Relaxed structures from a DFT study of an ordered monolayer of the phosphonic acid C12H24F3O3P (R-PO(OH)2 → RPO3H* + ½ H2, R = 12,12,12-trifluorododecyl) on bare Mo(110)

They can include metastable forms, forms that only their symmetry keeps from distorting, and reference structures, such as a clean host or a free molecule. Many lattices were held, and may come from another functional. Learned potentials proposed many of the starting structures, and made any amorphous part.

A slab (24 C, 6 F, 46 H, 28 Mo, 6 O and 2 P atoms), relaxed in rev-vdW-DF2 with the first 14 atoms held:
112
Lattice="-9.076 2.5671 0 -0.9076 -5.1342 0 0 0 42" pbc="T T F"
Mo -2.723 -3.851 1
Mo -9.076 -1.284 1
Mo -6.353 -1.284 1
Mo -3.63 -1.284 1
Mo -0.908 -1.284 1
Mo -7.261 1.283 1
Mo -4.538 1.284 1
Mo -7.261 -2.567 3.223
Mo -4.538 -2.567 3.223
Mo -1.815 -2.567 3.223
Mo -8.168 0 3.223
Mo -5.446 0 3.223
Mo -2.723 0 3.223
Mo 0 0 3.223
Mo -5.443 -3.841 5.448
Mo -6.37 -1.266 5.449
Mo -2.707 -3.865 5.451
Mo -9.078 -1.287 5.465
Mo -3.635 -1.281 5.451
Mo -0.901 -1.299 5.453
Mo -7.26 1.281 5.48
Mo -4.555 -2.558 7.539
Mo -0.906 -5.131 7.64
Mo -7.253 -2.594 7.618
Mo -1.84 -2.577 7.624
Mo -2.722 0.026 7.593
Mo -8.186 0.004 7.672
Mo -5.403 -0.031 7.654
O -2.278 -2.677 9.846
O -5.425 0.005 9.807
O -0.916 -4.906 9.938
O -8.028 0.059 9.853
O -7.5 -2.889 9.955
O -2.537 0.155 9.996
H -8.409 -2.444 10.084
H -2.429 -0.832 10.143
P -6.699 0.648 10.328
P -2.125 -4.096 10.399
H -5.946 -3.007 11.991
H -0.752 -2.339 12.091
C -6.654 0.681 12.129
C -2.201 -3.953 12.201
H -3.16 -3.44 12.401
H -7.536 1.268 12.441
H -6.801 -0.346 12.508
H -1.368 0.173 12.649
H -4.554 0.572 12.675
C -5.367 1.321 12.674
C -1.03 -3.148 12.792
H -9.213 -1.23 12.866
H -4.895 -1.771 13.847
H -7.329 -2.513 14.027
H -8.928 1.565 14.03
C -6.478 -3.224 14.068
H -2.236 -1.872 14.053
C -1.36 -2.542 14.162
C -5.256 -2.49 14.611
H -4.426 -3.205 14.774
C -9.273 0.813 14.766
H -5.879 1.118 14.778
H -1.676 -3.339 14.864
H -8.41 0.137 14.927
H -6.39 -1.036 15.732
H -3.977 -0.271 15.675
H -8.963 -2.106 15.868
C -5.55 -1.738 15.907
H -1.382 -0.342 15.898
C -0.533 -1.032 16.071
C -4.355 -0.963 16.454
C -8.424 2.321 16.637
H -5.911 -2.449 16.674
H -3.524 -1.664 16.664
H -0.887 -1.762 16.826
H -7.583 1.626 16.831
H -4.026 -3.826 17.524
H -5.518 0.526 17.507
H -1.412 -3.904 17.718
H -8.089 -0.557 17.72
C -4.686 -0.175 17.719
C -9.656 -2.041 17.915
C -3.499 0.6 18.287
C -8.461 -1.272 18.48
H -5.07 -0.869 18.491
H -2.668 -0.101 18.493
H -7.626 -1.977 18.663
H -0.051 -0.176 18.685
H -5.582 -3.073 19.374
H -3.214 -2.258 19.473
C -4.755 -3.782 19.569
H -0.528 -2.379 19.603
H -7.263 1.015 19.686
C -8.782 -0.532 19.777
C -3.566 -3.038 20.173
H -2.73 -3.745 20.309
H -4.236 0.634 20.313
H -6.723 -0.498 20.433
C -7.574 0.201 20.365
H -9.165 -1.255 20.521
H -4.676 -1.616 21.419
F -2.097 -0.85 21.413
C -3.914 -2.406 21.523
F -7.14 -2.632 21.621
H -8.694 1.503 21.719
C -7.874 0.767 21.755
H -4.323 -3.161 22.214
C -2.726 -1.795 22.208
H -8.188 -0.033 22.445
C -6.698 1.452 22.391
F -1.769 -2.728 22.514
F -5.626 0.609 22.563
F -3.052 -1.164 23.367
F -6.992 1.973 23.612

A slab (24 C, 6 F, 46 H, 28 Mo, 6 O and 2 P atoms), relaxed in rev-vdW-DF2 with the first 14 atoms held:
112
Lattice="4.538 10.2683 0 -3.6304 2.5671 0 0 0 42" pbc="T T F"
Mo -1.815 1.284 1
Mo -2.723 3.851 1
Mo 0 3.851 1
Mo -0.908 6.418 1
Mo 1.815 6.418 1
Mo 0.908 8.985 1
Mo 3.63 8.985 1
Mo 0 0 3.223
Mo -0.908 2.567 3.223
Mo -1.815 5.134 3.223
Mo 0.908 5.134 3.223
Mo 0 7.701 3.223
Mo 2.723 7.701 3.223
Mo 1.815 10.268 3.223
Mo -0.899 6.416 5.414
Mo -1.811 1.288 5.472
Mo -0.009 3.849 5.469
Mo -2.732 3.852 5.48
Mo 1.821 6.407 5.464
Mo 0.909 8.981 5.47
Mo 3.618 8.98 5.452
Mo 0.906 5.149 7.535
Mo -0.029 0.023 7.574
Mo -1.796 5.151 7.572
Mo 2.75 7.739 7.624
Mo 1.818 10.234 7.616
Mo 0.028 7.661 7.655
Mo -0.907 2.594 7.761
O 0.648 2.6 9.491
O 0.219 10.286 9.54
O -2.452 2.625 9.603
O 0.28 7.74 9.887
P -2.837 3.913 10.385
P -0.007 9.115 10.532
H -1.363 1.424 10.566
H 1.411 6.959 10.552
O -0.596 1.131 11.14
H -0.649 4.264 11.088
O 2.167 6.56 11.132
H 2.102 9.404 11.514
C -1.602 4.22 11.649
H -1.923 6.363 11.786
C 1.082 9.371 11.938
H 0.703 11.506 12.043
H -1.549 3.328 12.299
C -1.806 5.501 12.468
H 1.035 8.476 12.581
C 0.788 10.648 12.734
H 0.297 5.872 12.794
H 0.892 2.856 13.057
H 3.437 7.987 13.236
H 2.848 11.019 13.235
C -0.619 5.75 13.403
H -1.019 7.861 13.681
C 1.883 10.931 13.763
H -3.117 2.776 13.911
H -0.451 4.854 14.033
C -0.802 6.972 14.304
H 1.986 10.064 14.443
H 1.306 7.402 14.557
C 1.646 12.196 14.587
H -0.804 2.428 14.816
H -1.696 6.827 14.943
C 0.412 7.248 15.193
H 0.744 12.073 15.218
C -1.692 2.281 15.464
H -0.002 9.35 15.509
H -2.153 4.386 15.691
H 0.634 6.35 15.802
H -1.444 1.418 16.112
C 0.234 8.454 16.116
C -1.893 3.522 16.332
H 2.345 8.876 16.343
H 0.203 4.025 16.513
H -0.649 8.292 16.765
H -2.766 3.367 16.997
C 1.456 8.737 16.989
C -0.668 3.862 17.179
H 1.07 10.849 17.276
H -1.104 5.967 17.46
H 1.677 7.848 17.611
H -0.404 2.988 17.806
C 1.294 9.958 17.894
C -0.861 5.081 18.078
H 3.404 10.395 18.117
H 1.225 5.618 18.308
H 0.413 9.814 18.549
H -1.739 4.914 18.73
C 2.52 10.231 18.764
C 0.357 5.377 18.952
H -2.339 2.078 19.105
H -0.099 7.447 19.402
H 2.746 9.331 19.365
H 0.632 4.462 19.508
C 2.34 11.426 19.7
C 0.122 6.512 19.948
H -0.072 1.501 20.076
H 2.237 6.952 20.283
H 1.425 11.285 20.299
C -1.004 1.325 20.64
H -0.764 6.278 20.563
F -1.346 3.672 20.948
C 1.329 6.718 20.864
F 0.929 9.047 21.228
H 3.685 10.685 21.247
H 1.54 5.806 21.446
C -1.155 2.469 21.607
C 1.148 7.834 21.86
F -2.229 2.312 22.435
F -0.056 2.637 22.392
F 2.243 8.01 22.649
F 0.077 7.633 22.682
